DFT (r2SCAN) predicts that VWMo4 in Cmmm has a real permittivity ε′ at 633 nm of -0.30 and an imaginary dielectric function ε_2(633 nm) of 27.

DFT (r2SCAN) predicts that LiYCu2P2 in P-3m1 has an Y 4d orbital occupancy per atom of 2.2, a Cu 3d orbital occupancy per atom of 9.7, a centroid of the occupied Cu 3d PDOS (E_F = 0) of -3.74 eV, a P 3p orbital occupancy per atom of 4.3 and a centroid of the occupied P 3p PDOS (E_F = 0) of -4.05 eV.

DFT (r2SCAN) gives Pt9Cu3B5 in P-62m a reflectance at 450 nm of 47 %, a reflectance at 550 nm of 53 %, a reflectance at 633 nm of 60 % and a reflectance at 650 nm of 61 %.

r2SCAN+rVV10 gives Rb2Li2USe4 in C2/m a Rb-site V_zz of -2.03 ×10²¹ V/m², a η of the EFG at Rb of 0.09, a Rb quadrupolar coupling constant C_Q (absolute value) of 6.54 MHz, a position of the highest-frequency peak in the rubidium NQR spectrum of 3.28 MHz, a Li-site V_zz of -0.036 ×10²¹ V/m² and a η of the EFG at Li of 0.54.

r2SCAN+U+rVV10 gives BeFe2Br8 in P1 a net magnetic moment μ of 0.00 Bohr magnetons per atom.

DFT (r2SCAN) predicts that MoNi3Pd3 in P6_3/m has a free-carrier plasma frequency of 2.20 eV, an RMS Fermi velocity of 2.14 ×10⁵ m/s, a ρ·λ of 24.2 ×10⁻¹⁶ Ω m², a smallest principal plasma frequency of 2.13 eV, a maximum plasma frequency of 2.33 eV and a ρλ product along the best axis of 22.0 ×10⁻¹⁶ Ω m².

DFT (r2SCAN) gives La5Ag4Au in P4/mmm a volume of 27.6 Å³/atom.

r2SCAN+rVV10 predicts that InGeS3 in C2/m has an In-site V_zz of -12.2 ×10²¹ V/m², a η of the EFG at In of 0.01, an In quadrupolar coupling constant C_Q (absolute value) of 229 MHz, a position of the highest-frequency peak in the indium NQR spectrum of 38.1 MHz, a Ge-site V_zz of -1.84 ×10²¹ V/m² and a η of the EFG at Ge of 0.29.